Calculated properties

compound	system	theory	remark	net Bader charge of the iridium atom in the ground state [e]	Bader charge of Ir with the core hole (hole charge included) [e]	range (max − min) of Ir 4f7/2 shifts over like atoms in the initial-state approximation [eV]
bare Ir(111)	surface Ir atom (bonded to H and 9 Ir; level with the adsorbate-free surface's top heavy atom; one of 2 alike) beside reacted SiH2(NHtBu)2 (split into C8H20N2Si (on Ir) and 2 × H (on Ir)), coverage 0.63 per nm²	r2SCAN on r2SCAN+rVV10 geometries	other products may be lower	-0.06	-0.21	0.08